First-principles data

Calculations on a neutral F vacancy in Cs1 F3 Sr1 (space group R$\bar{3}$c) (30-atom cell) with GGA-PBEsol yield a net spin magnetization integrated over the cell of 1 μB and a maximum site-projected spin moment of 0.036 μB.